Simulation summary

ωB97M-V//ωB97X-D3(BJ) predicts that the gas-phase reaction HN(CH3)2 + Si(OCH3)(OSiH3)3 → Si(OH)(OSiH3)3 + N(CH3)3 (second reactant: a molecular model of a methoxy group; surface modeled: silica) (remark: not checked against measurements) has an enthalpy of reaction at 298 K of -39.1 kJ mol⁻¹, a reaction Gibbs free energy (T = 100 °C, p = 1 bar) of -33.1 kJ mol⁻¹, a reaction Gibbs free energy (T = 200 °C, p = 1 bar) of -32.3 kJ mol⁻¹, a reaction Gibbs free energy (T = 300 °C, p = 1 bar) of -31.7 kJ mol⁻¹ and a reaction Gibbs free energy (T = 400 °C, p = 1 bar) of -31.3 kJ mol⁻¹.
rev-vdW-DF2//r2SCAN+rVV10 predicts that the clean InP(110) surface after uptake of 5.4 H atoms/nm² (simulation cell with a 1.47 nm² cross-section parallel to the surface) (remark: r2SCAN+rVV10 missed its lab check on level shifts) has a change in vacuum level on surface modification, aligned to the potential in the slab interior of -0.29 eV.